{"compound": "ordered Cd0.5Zn0.5F2", "space_group": "I41/a, tetragonal", "method": "r2SCAN", "⟨V_Bader⟩(Cd) [Å³]": 13.2, "⟨V_Bader⟩(Zn) [Å³]": 9.5, "⟨V_Bader⟩(F) [Å³]": 12.8}
{"compound": "Pd12La2P7", "space_group": "P-3, trigonal", "method": "r2SCAN", "⟨V_Bader⟩(La) [Å³]": 20.1, "⟨V_Bader⟩(Pd) [Å³]": 16.0, "⟨V_Bader⟩(P) [Å³]": 15.1}
{"compound": "SrRhSi3", "space_group": "I4mm", "method": "r2SCAN", "⟨V_Bader⟩(Sr) [Å³]": 16.9, "⟨V_Bader⟩(Rh) [Å³]": 22.0, "⟨V_Bader⟩(Si) [Å³]": 17.2}
{"compound": "Ir3YP2", "space_group": "C2/m, monoclinic", "method": "r2SCAN", "⟨V_Bader⟩(Y) [Å³]": 13.7, "⟨V_Bader⟩(Ir) [Å³]": 17.8, "⟨V_Bader⟩(P) [Å³]": 13.5}
{"compound": "Na2CaVO9P2", "space_group": "Pnma, orthorhombic", "method": "r2SCAN+U", "⟨V_Bader⟩(Na) [Å³]": 7.9, "⟨V_Bader⟩(Ca) [Å³]": 12.0, "⟨V_Bader⟩(V) [Å³]": 7.4, "⟨V_Bader⟩(P) [Å³]": 2.8, "⟨V_Bader⟩(O) [Å³]": 14.7}
{"compound": "Al2GaZnCa", "space_group": "I4mm, tetragonal", "method": "r2SCAN", "⟨V_Bader⟩(Ca) [Å³]": 14.3, "⟨V_Bader⟩(Zn) [Å³]": 25.1, "⟨V_Bader⟩(Ga) [Å³]": 29.0, "⟨V_Bader⟩(Al) [Å³]": 13.7}
{"compound": "InNb4C2N", "space_group": "P-6m2, hexagonal", "method": "r2SCAN", "⟨V_Bader⟩(Nb) [Å³]": 12.7, "⟨V_Bader⟩(In) [Å³]": 23.2, "⟨V_Bader⟩(C) [Å³]": 11.1, "⟨V_Bader⟩(N) [Å³]": 11.9}
{"compound": "ordered W0.75Mo0.25Te1.5Se0.5", "space_group": "P-6m2, hexagonal", "method": "r2SCAN+rVV10", "⟨V_Bader⟩(W) [Å³]": 16.1, "⟨V_Bader⟩(Mo) [Å³]": 15.8, "⟨V_Bader⟩(Te) [Å³]": 29.4, "⟨V_Bader⟩(Se) [Å³]": 25.8}
{"compound": "ZnSrOSe", "space_group": "P212121, orthorhombic", "method": "r2SCAN", "⟨V_Bader⟩(Sr) [Å³]": 18.4, "⟨V_Bader⟩(Zn) [Å³]": 12.4, "⟨V_Bader⟩(O) [Å³]": 15.5, "⟨V_Bader⟩(Se) [Å³]": 34.8}
{"compound": "NiLaGeSi2", "space_group": "I4mm, tetragonal", "method": "r2SCAN", "⟨V_Bader⟩(La) [Å³]": 20.4, "⟨V_Bader⟩(Ni) [Å³]": 14.8, "⟨V_Bader⟩(Ge) [Å³]": 19.4, "⟨V_Bader⟩(Si) [Å³]": 16.6}
{"compound": "BaLaIr", "space_group": "P-3m1", "method": "r2SCAN+rVV10", "⟨V_Bader⟩(Ba) [Å³]": 50.0, "⟨V_Bader⟩(La) [Å³]": 25.1, "⟨V_Bader⟩(Ir) [Å³]": 40.4}
{"compound": "SnTl2TeSe5", "space_group": "Cmc21, orthorhombic", "method": "r2SCAN+rVV10", "⟨V_Bader⟩(Tl) [Å³]": 28.5, "⟨V_Bader⟩(Sn) [Å³]": 20.7, "⟨V_Bader⟩(Te) [Å³]": 24.1, "⟨V_Bader⟩(Se) [Å³]": 31.8}
{"compound": "alpha-strontium metatantalate", "method": "r2SCAN", "⟨V_Bader⟩(Sr) [Å³]": 16.4, "⟨V_Bader⟩(Ta) [Å³]": 9.1, "⟨V_Bader⟩(O) [Å³]": 14.0}
{"compound": "NiCsP3O9", "space_group": "R3, rhombohedral", "method": "r2SCAN+U", "⟨V_Bader⟩(Cs) [Å³]": 34.7, "⟨V_Bader⟩(Ni) [Å³]": 8.7, "⟨V_Bader⟩(P) [Å³]": 3.0, "⟨V_Bader⟩(O) [Å³]": 16.4}
{"compound": "Tl2InVCl6", "space_group": "P-1", "method": "r2SCAN+U+rVV10", "⟨V_Bader⟩(Tl) [Å³]": 32.3, "⟨V_Bader⟩(In) [Å³]": 27.9, "⟨V_Bader⟩(V) [Å³]": 9.3, "⟨V_Bader⟩(Cl) [Å³]": 29.0}
{"compound": "ScAs", "space_group": "P63/mmc", "method": "r2SCAN", "⟨V_Bader⟩(Sc) [Å³]": 11.2, "⟨V_Bader⟩(As) [Å³]": 31.1}
{"compound": "CeAsSe", "space_group": "Pnma, orthorhombic", "method": "r2SCAN", "⟨V_Bader⟩(Ce) [Å³]": 20.3, "⟨V_Bader⟩(As) [Å³]": 25.0, "⟨V_Bader⟩(Se) [Å³]": 29.7}
{"compound": "Bi6PtIr", "space_group": "C2/m, monoclinic", "method": "r2SCAN+rVV10", "⟨V_Bader⟩(Ir) [Å³]": 24.0, "⟨V_Bader⟩(Pt) [Å³]": 24.7, "⟨V_Bader⟩(Bi) [Å³]": 30.5}
{"compound": "HfPu3K4Te8", "space_group": "R-3m, rhombohedral", "method": "r2SCAN+rVV10", "⟨V_Bader⟩(K) [Å³]": 22.4, "⟨V_Bader⟩(Pu) [Å³]": 23.9, "⟨V_Bader⟩(Hf) [Å³]": 15.8, "⟨V_Bader⟩(Te) [Å³]": 48.7}
{"compound": "Sn2ZnLa", "space_group": "P4/nmm, tetragonal", "method": "r2SCAN", "⟨V_Bader⟩(La) [Å³]": 23.7, "⟨V_Bader⟩(Zn) [Å³]": 17.7, "⟨V_Bader⟩(Sn) [Å³]": 31.3}
{"compound": "AuPdBa4", "space_group": "P4/mmm, tetragonal", "method": "r2SCAN", "⟨V_Bader⟩(Ba) [Å³]": 35.4, "⟨V_Bader⟩(Pd) [Å³]": 47.8, "⟨V_Bader⟩(Au) [Å³]": 51.8}
{"compound": "CoZr6Si2", "space_group": "P-62m, hexagonal", "method": "r2SCAN", "⟨V_Bader⟩(Zr) [Å³]": 17.0, "⟨V_Bader⟩(Co) [Å³]": 21.0, "⟨V_Bader⟩(Si) [Å³]": 24.9}
{"compound": "Zr6RuSi2", "space_group": "P-62m", "method": "r2SCAN", "⟨V_Bader⟩(Zr) [Å³]": 16.9, "⟨V_Bader⟩(Ru) [Å³]": 25.5, "⟨V_Bader⟩(Si) [Å³]": 25.3}
{"compound": "ordered Hg0.5Cd0.5S", "space_group": "Pnma, orthorhombic", "method": "r2SCAN+rVV10", "⟨V_Bader⟩(Hg) [Å³]": 24.5, "⟨V_Bader⟩(Cd) [Å³]": 18.9, "⟨V_Bader⟩(S) [Å³]": 26.3}
{"compound": "C9H7NaO7", "space_group": "P-1", "method": "r2SCAN+rVV10", "⟨V_Bader⟩(Na) [Å³]": 8.4, "⟨V_Bader⟩(H) [Å³]": 3.4, "⟨V_Bader⟩(C) [Å³]": 8.3, "⟨V_Bader⟩(O) [Å³]": 17.1}
{"compound": "V5B2As", "space_group": "I4/mcm, tetragonal", "method": "r2SCAN", "⟨V_Bader⟩(V) [Å³]": 10.1, "⟨V_Bader⟩(B) [Å³]": 10.5, "⟨V_Bader⟩(As) [Å³]": 18.3}
{"compound": "Zr2WPt", "space_group": "P4/mmm", "method": "r2SCAN", "⟨V_Bader⟩(Zr) [Å³]": 13.7, "⟨V_Bader⟩(W) [Å³]": 22.9, "⟨V_Bader⟩(Pt) [Å³]": 24.0}
{"compound": "Zn4Ga4Sn", "space_group": "C2/m", "method": "r2SCAN", "⟨V_Bader⟩(Zn) [Å³]": 15.6, "⟨V_Bader⟩(Ga) [Å³]": 18.1, "⟨V_Bader⟩(Sn) [Å³]": 24.3}
{"compound": "ordered In0.875Al0.125P", "space_group": "F-43m, cubic", "method": "r2SCAN+rVV10", "⟨V_Bader⟩(In) [Å³]": 21.2, "⟨V_Bader⟩(Al) [Å³]": 7.0, "⟨V_Bader⟩(P) [Å³]": 30.2}
{"compound": "K4Br2ClF", "space_group": "Imma, orthorhombic", "method": "r2SCAN+rVV10", "⟨V_Bader⟩(K) [Å³]": 21.4, "⟨V_Bader⟩(Br) [Å³]": 44.6, "⟨V_Bader⟩(Cl) [Å³]": 36.7, "⟨V_Bader⟩(F) [Å³]": 23.1}
{"compound": "Ca3Al4Si2", "space_group": "P-62m", "method": "r2SCAN", "⟨V_Bader⟩(Ca) [Å³]": 13.8, "⟨V_Bader⟩(Al) [Å³]": 19.7, "⟨V_Bader⟩(Si) [Å³]": 33.9}
{"compound": "ordered Sr0.75Ca0.25SnO3", "space_group": "Pm, monoclinic", "method": "r2SCAN", "⟨V_Bader⟩(Sr) [Å³]": 15.7, "⟨V_Bader⟩(Ca) [Å³]": 12.2, "⟨V_Bader⟩(Sn) [Å³]": 9.6, "⟨V_Bader⟩(O) [Å³]": 13.6}